First-principles data

## Pt₃PdGe₂Si₂ [Pm], -1.6% [100] uniaxial strain
DFT-PBEsol results
electronic DOS in a window of about ±0.2 eV centered on the Fermi energy: 0.246 states/eV per atom
E(ε) − E(0): 2.078 meV per atom
uniaxial normal stress (compression negative): -2.775 GPa

## δ-AuSn [P63/mmc]
DFT-PBEsol results
electronic DOS in a window of about ±0.2 eV centered on the Fermi energy: 0.334 states/eV per atom
Fermi-surface average of vF: 11.29 10⁵ m/s

## InAuPdBi [F4̄3m]
r2SCAN+rVV10 results
electronic DOS in a window of about ±0.2 eV centered on the Fermi energy: 0.804 states/eV per atom
Fermi-surface average of vF: 5.321 10⁵ m/s

## CSi₃ [P3m1], under biaxial strain of +1% in the (0001) plane, other dimensions fixed
GFN1-xTB (tight binding) results
electronic DOS in a window of about ±0.2 eV centered on the Fermi energy: 0.118 states/eV per atom
E(ε) − E(0): 2.379 meV per atom
average in-plane stress (tensile positive): 2.419 GPa

## NiCdInZn [P4mm], on the lattice of PtCdInZn
DFT-PBE results
electronic DOS in a window of about ±0.2 eV centered on the Fermi energy: 0.347 states/eV per atom
Fermi-surface average of vF: 7.500 10⁵ m/s

## Zr2TiPtSi4 [Pm], +2% biaxial strain in the (001) plane
DFT-PBE results
electronic DOS in a window of about ±0.2 eV centered on the Fermi energy: 0.514 states/eV per atom
E(ε) − E(0): 2.582 meV per atom
average in-plane stress (tensile positive): 1.269 GPa

## VCrB7C [Pm], +2.25% biaxial strain in the (001) plane
AM05 results
electronic DOS in a window of about ±0.2 eV centered on the Fermi energy: 0.140 states/eV per atom
E(ε) − E(0): 14.31 meV per atom
average in-plane stress (tensile positive): 13.49 GPa

## V₃B₄ [Immm], biaxially strained by +2% in the (010) plane
revTPSS results
electronic DOS in a window of about ±0.2 eV centered on the Fermi energy: 0.409 states/eV per atom

## bcc molybdenum, at a pressure of 2 GPa
DFT-PBEsol results
electronic DOS in a window of about ±0.2 eV centered on the Fermi energy: 0.612 states/eV per atom
Fermi-surface average of vF: 8.116 10⁵ m/s
temperature of fusion (T_fus): 2866 K
measured: Mo (bcc, Im-3m) at ambient pressure: melting point = 2610 °C, or 2883 K (approximate)

## NbMoPt₆ [P6̄m2]
WC results
electronic DOS in a window of about ±0.2 eV centered on the Fermi energy: 0.589 states/eV per atom

## ordered PtSe₁.₅Te₀.₅ [P3m1]
PBE+D3(BJ) results
electronic DOS in a window of about ±0.2 eV centered on the Fermi energy: 0.523 states/eV per atom

## FeCoPtNi [Pmmm], +3.6% [001]/[010] shear strain
DFT-PBEsol results
electronic DOS in a window of about ±0.2 eV centered on the Fermi energy: 0.724 states/eV per atom
electron spin polarization in an energy window around EF: -41.27 %
largest atomic spin magnetic moment: 2.843 μ_B
E(ε) − E(0): 7.606 meV per atom
shear component of the stress tensor: 5.577 GPa

## ordered Hf₀.₂Zr₀.₈N [R3̄m], biaxially strained by +2% in the (0001) plane
DFT (LDA) results
electronic DOS in a window of about ±0.2 eV centered on the Fermi energy: 0.337 states/eV per atom

## SrFePt [Imma]
DFT-PBEsol results
electronic DOS in a window of about ±0.2 eV centered on the Fermi energy: 0.784 states/eV per atom
electron spin polarization in an energy window around EF: -50.98 %
largest atomic spin magnetic moment: 2.627 μ_B

## EuZn₂Sb₂ [P3̄m1], at a pressure of 6 GPa
DFT (r2SCAN) results
remark: doubtful
electronic DOS in a window of about ±0.2 eV centered on the Fermi energy: 0.224 states/eV per atom
electron spin polarization in an energy window around EF: 78.47 %

## Ir₂NiCu [I4/mmm]
SCAN results
electronic DOS in a window of about ±0.2 eV centered on the Fermi energy: 1.196 states/eV per atom
Fermi-surface average of vF: 3.240 10⁵ m/s

## HfNbSe₃Te, two-dimensional crystal
DFT-PBEsol results
electronic DOS in a window of about ±0.2 eV centered on the Fermi energy: 0.459 states/eV per atom

## NiAl₂ [Immm], +3.6% [010]/[001] shear strain
PW91 results
electronic DOS in a window of about ±0.2 eV centered on the Fermi energy: 0.272 states/eV per atom
Fermi-surface average of vF: 7.628 10⁵ m/s

## PtPdSi₂ [Pmn2₁], under biaxial strain of +2% in the (010) plane, other dimensions fixed
DFT (LDA) results
electronic DOS in a window of about ±0.2 eV centered on the Fermi energy: 0.267 states/eV per atom
E(ε) − E(0): 14.72 meV per atom
average in-plane stress (tensile positive): 7.746 GPa

## MnAu [Pm3̄m]
DFT (r2SCAN) results
remark: not the ground state
electronic DOS in a window of about ±0.2 eV centered on the Fermi energy: 0.413 states/eV per atom
Fermi-surface average of vF: 9.487 10⁵ m/s
electron spin polarization in an energy window around EF: -33.42 %
largest atomic spin magnetic moment: 4.167 μ_B
measured: MnAu (body-centred tetragonal, c/a < 1, P4/mmm): ordered moment = 4.2 μB (for Mn)

## LiO (lithium peroxide) [P4₂/mmc]
DFT-PBEsol results
electronic DOS in a window of about ±0.2 eV centered on the Fermi energy: 0.411 states/eV per atom

## Cu₃Sn [P6₃/mmc]
DFT-PBEsol results
electronic DOS in a window of about ±0.2 eV centered on the Fermi energy: 0.248 states/eV per atom

## Hf₄VN₅ [R3̄m]
TPSS results
electronic DOS in a window of about ±0.2 eV centered on the Fermi energy: 0.406 states/eV per atom

## ordered CuGe₀.₅Si₀.₅O₃ [R3]
DFT-PBE results
electronic DOS in a window of about ±0.2 eV centered on the Fermi energy: 0.899 states/eV per atom
electron spin polarization in an energy window around EF: -18.36 %
largest atomic spin magnetic moment: 0.605 μ_B